When Zn_Nb in Nb [Im-3m] is calculated with RPBE on r²SCAN geometries (remark: not checked against measurements), the solution energy (against bulk Zn) is 0.05 eV.